| compound | symmetry | theory | enthalpy of formation [eV/atom] |
|---|---|---|---|
| LiPb2GaCl6 | R3 | r²SCAN+rVV10 | -1.38 |